* aqueous cleavage of the Si-O bond of Si(OH)3-OC2H5 (a cluster model of deposited SiO2) by acid hydrolysis with H3O⁺, microsolvated by 3 extra waters, 1 mol/L etchant, associative route: PBE0-D3(BJ)/SMD//B3LYP-D4 (remark: this method missed its lab check; probably too high, as the hydronium must stay beside the bond) ΔG<sub>RC</sub> relative to isolated reactants (T = 25 °C) 22.9 kJ/mol, ΔG<sub>TS1</sub> referenced to the separate reactants (Si–O bond making and H transfer, T = 25 °C) 69.2 kJ/mol, free energy of the adduct intermediate relative to the isolated reactants at 25 °C 61.9 kJ/mol, G<sub>rel</sub> of transition state 2 (H transfer and Si–O bond rupture, 25 °C, zero at the isolated reactants) 66.9 kJ/mol, ΔG<sub>PC</sub> relative to isolated reactants (T = 25 °C) 19.6 kJ/mol
* NH<sub>3</sub>-mediated Al–N bond scission in the AlN model cluster Al(OH)<sub>2</sub>(H<sub>2</sub>O)-NHAl(OH)<sub>2</sub>(H<sub>2</sub>O) in water, 3 additional explicit waters, etchant concentration 1 mol/L, via initial coordination of the entering group to the metal: LC-ωPBE-D3(BJ)/SMD//B3LYP-D4 (remark: this method missed its lab check; includes the metal's uptake of water; the metal may hold too few waters; forms with a further bridge, which can be much lower, were left out) ΔG<sub>RC</sub> relative to isolated reactants (T = 25 °C) -20.8 kJ/mol, free energy of the Al–N bond-forming transition state TS1 relative to the isolated reactants at 25 °C 22.0 kJ/mol, ΔG(separated reactants → intermediate) at 25 °C, with the bond still intact and a new ligand other than water on the metal -4.6 kJ/mol, Gibbs free energy of TS2 (Al–N bond cleavage) relative to the separated reactants at 25 °C 49.4 kJ/mol, ΔG<sub>PC</sub> relative to isolated reactants (T = 25 °C) -31.7 kJ/mol
* H<sub>2</sub>SO<sub>4</sub>-aided aqueous reaction of water with the SiO<sub>2</sub> model cluster Si(OH)<sub>3</sub>-OSi(OH)<sub>3</sub> that breaks the Si–O bond, 3 additional explicit water molecules, 1 M preassociated etchant, associative pathway: ωB97M-V/SMD//B3LYP-D4 (remark: this method missed its lab check) ΔG<sub>RC</sub> relative to isolated reactants (T = 25 °C) 7.2 kJ/mol, Gibbs free energy at 25 °C of adduct intermediate Int1 referenced to the infinitely separated reactants 56.0 kJ/mol, Gibbs free energy of the second transition state (H transfer) relative to the separated reactants at 25 °C 70.8 kJ/mol, G<sub>rel</sub> of intermediate 2 (adduct, 25 °C, reference: reactants at infinite separation) 69.9 kJ/mol, ΔG‡ for Si-O cleavage with H transfer via TS3 measured from the separated reactants at 25 °C 70.4 kJ/mol, ΔG<sub>PC</sub> relative to isolated reactants (T = 25 °C) 37.5 kJ/mol
* aqueous cleavage of the Si-N bond of Si(OH)3-NH2 (a cluster model of silicon nitride) by water (helped by acetic acid), microsolvated by 3 extra waters, 1 mol/L etchant, associative route: LC-ωPBE-D3(BJ)/SMD//B3LYP-D4 (remark: this method missed its lab check) ΔG<sub>RC</sub> relative to isolated reactants (T = 25 °C) 2.3 kJ/mol, ΔG<sub>TS1</sub> referenced to the separate reactants (Si–O bond making and H transfer, T = 25 °C) 18.6 kJ/mol, free energy of the adduct intermediate relative to the isolated reactants at 25 °C -12.0 kJ/mol, Gibbs free energy of TS2 (Si–N bond cleavage) relative to the separated reactants at 25 °C 4.1 kJ/mol, ΔG<sub>PC</sub> relative to isolated reactants (T = 25 °C) -56.1 kJ/mol
* aqueous-phase H<sub>2</sub>O<sub>2</sub> oxidation of the Ge-H bond in Ge(OH)<sub>3</sub>-H, 3 additional explicit water molecules, 1 M etchant, stepwise oxidation: ωB97M-V/C-PCM//B3LYP-D4 (remark: this method missed its lab check) ΔG<sub>RC</sub> relative to isolated reactants (T = 25 °C) 18.4 kJ/mol, Gibbs energy change at 25 °C on going from the separated reactants to transition state 1 (Ge-O formation accompanied by 2 H transfers) 75.6 kJ/mol, free energy of the adduct intermediate relative to the isolated reactants at 25 °C 72.6 kJ/mol, ΔG<sub>PC</sub> relative to isolated reactants (T = 25 °C) -361.3 kJ/mol
* Si–N bond-breaking reaction between OH⁻ and a cluster mimicking silicon nitride (Si(NH<sub>2</sub>)<sub>2</sub>(OH)-N(SiH<sub>3</sub>)<sub>2</sub>) under aqueous conditions, microsolvated by 3 extra waters, 1 mol/L etchant, associative route: PBE0-D3(BJ)/SMD//B3LYP-D4 (remark: this method missed its lab check) ΔG<sub>RC</sub> relative to isolated reactants (T = 25 °C) -10.3 kJ/mol, free energy of the Si–O bond-forming transition state TS1 relative to the isolated reactants at 25 °C 54.4 kJ/mol, free energy of the adduct intermediate relative to the isolated reactants at 25 °C 26.8 kJ/mol, Gibbs free energy of TS2 (Si–N bond cleavage) relative to the separated reactants at 25 °C 50.0 kJ/mol, ΔG<sub>PC</sub> relative to isolated reactants (T = 25 °C) -23.7 kJ/mol
* Ge-Si bond oxidation by H<sub>2</sub>O<sub>2</sub> + HF in water (SiGe, cluster model GeH<sub>2</sub>(SiH<sub>3</sub>)-SiH<sub>3</sub>), 3 extra explicit H2O, preassociated etchant at 1 mol/L, concerted oxidation: ωB97M-V/C-PCM//B3LYP-D4 (remark: this method missed its lab check) ΔG<sub>RC</sub> relative to isolated reactants (T = 25 °C) 34.8 kJ/mol, Gibbs energy of the transition state relative to the separated reactants (Ge-O forms, Si-O forms, Ge-Si breaks, O-O breaks and 4 H transfers, 25 °C) 127.5 kJ/mol, ΔG<sub>PC</sub> relative to isolated reactants (T = 25 °C) -394.8 kJ/mol
* HF-mediated Si–O bond scission in the SiO<sub>2</sub> model cluster SiF<sub>3</sub>-OSiH<sub>3</sub> in water, microsolvated by 3 extra waters, 1 mol/L etchant, associative route: DLPNO-CCSD(T)/CBS//B3LYP-D4 plus ωB97M-V/SMD solvation (remark: this method missed its lab check) ΔG<sub>RC</sub> relative to isolated reactants (T = 25 °C) 27.7 kJ/mol, Gibbs energy change at 25 °C on going from the separated reactants to transition state 1 (Si-F formation accompanied by 2 H transfers) 44.5 kJ/mol, Gibbs free energy at 25 °C of adduct intermediate Int1 referenced to the infinitely separated reactants 10.5 kJ/mol, Gibbs energy change from the separated reactants to transition state 2 (formation of the Si–O bond accompanied by hydrogen transfer) at 25 °C 33.9 kJ/mol, G<sub>rel</sub> of intermediate 2 (adduct, 25 °C, reference: reactants at infinite separation) 24.1 kJ/mol, free energy of adduct intermediate IM3 with respect to the isolated reactants at 25 °C 9.1 kJ/mol
* the aqueous cleavage of the In-N bond of [In(OH)3-NH2]⁻ (a cluster model of InN in an alkali) by water, 3 further explicit waters, in pure water, hydrolysis: r²SCAN-D4/SMD//B3LYP-D4 (remark: this method missed its lab check; includes the metal's uptake of water; the metal may hold too few waters) ΔG<sub>RC</sub> relative to isolated reactants (T = 25 °C) -71.8 kJ/mol, ΔG<sub>TS</sub> relative to the free reactants for In–N bond scission at 25 °C -39.9 kJ/mol, ΔG<sub>PC</sub> relative to isolated reactants (T = 25 °C) -45.7 kJ/mol
* reaction in which H<sub>2</sub>O<sub>2</sub> oxidizes the Ge–Si bond of Ge(OSiH<sub>3</sub>)(SiH<sub>3</sub>)<sub>2</sub>-SiH<sub>3</sub>, a molecular model of SiGe underneath its native oxide, in water, 3 additional explicit water molecules, 1 M etchant, stepwise oxidation: ωB97M-V/C-PCM//B3LYP-D4 (remark: this method missed its lab check) ΔG<sub>RC</sub> relative to isolated reactants (T = 25 °C) 38.3 kJ/mol, Gibbs free energy of the first intermediate (bond intact) relative to the separated reactants at 25 °C 81.5 kJ/mol, free energy of INT2 (bond broken, no replacement group bound) with respect to the isolated reactants at 25 °C 68.4 kJ/mol, Gibbs energy of the third transition state relative to the separated reactants (Ge-O forms, O-O breaks and 2 H transfers, 25 °C) 108.0 kJ/mol, ΔG<sub>PC</sub> relative to isolated reactants (T = 25 °C) -413.6 kJ/mol
* HF-mediated Ge–Sn bond scission in the GeSn model cluster GeF<sub>3</sub>-SnH<sub>3</sub> in water, microsolvated by 3 extra waters, 1 mol/L etchant, associative route: ωB97M-V/SMD//B3LYP-D4 (remark: this method missed its lab check) ΔG<sub>RC</sub> relative to isolated reactants (T = 25 °C) 31.3 kJ/mol, Gibbs free energy at 25 °C of adduct intermediate Int1 referenced to the infinitely separated reactants 30.5 kJ/mol, Gibbs energy change from the separated reactants to transition state 2 (formation of the Ge–F bond accompanied by hydrogen transfer) at 25 °C 73.7 kJ/mol, G<sub>rel</sub> of intermediate 2 (adduct, 25 °C, reference: reactants at infinite separation) 55.0 kJ/mol, G(TS3, Ge-Sn breaking) − ΣG(isolated reactants) at 25 °C 187.6 kJ/mol, Gibbs free energy change ΔG from the free reactants to the 3rd intermediate (bond broken, central atom bearing a new group) at 25 °C 175.0 kJ/mol
* aqueous cleavage of the Si-O bond of Si(CH3)3-OSi(OH)3 (a cluster model of a silylated oxide or low-k film) by water (helped by H3PO4), 3 more waters included explicitly, 1 mol dm⁻³ etchant, proceeds directly with no adduct: PBE0-D3(BJ)/SMD//B3LYP-D4 (remark: this method missed its lab check) ΔG<sub>RC</sub> relative to isolated reactants (T = 25 °C) 21.7 kJ/mol, relative free energy of the TS (Si-O formation, Si-O cleavage and 2 H transfers, separated reactants = 0, 25 °C) 99.3 kJ/mol, ΔG<sub>PC</sub> relative to isolated reactants (T = 25 °C) 13.7 kJ/mol
* cleavage of the Si–N bond of the silicon nitride cluster model Si(NHSiH<sub>3</sub>)<sub>2</sub>(NH<sub>2</sub>)-NHSiH<sub>3</sub> by H<sub>3</sub>PO<sub>4</sub> in aqueous solution, microsolvated by 3 extra waters, 1 mol/L etchant, associative route: ωB97M-V/SMD//B3LYP-D4 (remark: this method missed its lab check) ΔG<sub>RC</sub> relative to isolated reactants (T = 25 °C) -10.6 kJ/mol, free energy of the Si–O bond-forming transition state TS1 relative to the isolated reactants at 25 °C 19.2 kJ/mol, Gibbs free energy at 25 °C of adduct intermediate Int1 referenced to the infinitely separated reactants -20.0 kJ/mol, Gibbs free energy of the second transition state (H transfer) relative to the separated reactants at 25 °C -18.2 kJ/mol, G<sub>rel</sub> of intermediate 2 (adduct, 25 °C, reference: reactants at infinite separation) -19.0 kJ/mol, G(TS3, Si-N breaking) − ΣG(isolated reactants) at 25 °C -6.0 kJ/mol
* EDA-assisted Si–Si hydrolysis step in aqueous silicon etching (cluster model SiH(SiH<sub>3</sub>)<sub>2</sub>-SiH<sub>3</sub>), microsolvated by 3 extra waters, 1 mol/L etchant, associative route: ωB97M-V/SMD//B3LYP-D4 (remark: this method missed its lab check) ΔG<sub>RC</sub> relative to isolated reactants (T = 25 °C) 22.8 kJ/mol, free energy of the Si–O bond-forming transition state TS1 relative to the isolated reactants at 25 °C 70.6 kJ/mol, Gibbs free energy at 25 °C of adduct intermediate Int1 referenced to the infinitely separated reactants 59.6 kJ/mol, free-energy change at 25 °C on going from the separated reactants to the second transition state (in which Si–Si breaks and H is transferred) 76.0 kJ/mol, ΔG of the second intermediate vs. separated reactants (bond broken, new group bound to the center, 25 °C) 69.9 kJ/mol, Gibbs energy ΔG of transition state 3 (hydrogen transfer step) with respect to infinitely separated reactants at 25 °C 81.4 kJ/mol
* Si–N bond-breaking reaction between H<sub>2</sub>F<sub>3</sub>⁻ and a cluster mimicking silicon nitride (Si(NH<sub>2</sub>)<sub>2</sub>F-NHSiH<sub>3</sub>) under aqueous conditions, microsolvated by 3 extra waters, 1 mol/L etchant, associative route: ωB97M-V/C-PCM//B3LYP-D4 (remark: this method missed its lab check) ΔG<sub>RC</sub> relative to isolated reactants (T = 25 °C) 30.6 kJ/mol, free energy of the Si–F bond-forming transition state TS1 relative to the isolated reactants at 25 °C 50.3 kJ/mol, Gibbs free energy at 25 °C of adduct intermediate Int1 referenced to the infinitely separated reactants -28.6 kJ/mol, Gibbs free energy of the second transition state (H transfer) relative to the separated reactants at 25 °C -2.5 kJ/mol, G<sub>rel</sub> of intermediate 2 (adduct, 25 °C, reference: reactants at infinite separation) -27.3 kJ/mol, Gibbs energy of the third activated complex (Si-O bond forming) minus the summed Gibbs energies of the individual reactants at 25 °C 1.2 kJ/mol
* oxidation in water of the germanium–hydrogen bond of Ge(GeH<sub>3</sub>)<sub>2</sub>(OH)-H, a cluster representing germanium, by H<sub>2</sub>O<sub>2</sub>, etchant conc. 1 M, single-step oxidation, 3 added explicit H₂O: PBE0-D3(BJ)/SMD//B3LYP-D4 (remark: this method missed its lab check) ΔG<sub>RC</sub> relative to isolated reactants (T = 25 °C) 16.3 kJ/mol, Gibbs energy of the transition state relative to the separated reactants (Ge-O forms, H-O forms, Ge-H breaks, O-O breaks and H transfer, 25 °C) 119.5 kJ/mol, ΔG<sub>PC</sub> relative to isolated reactants (T = 25 °C) -366.1 kJ/mol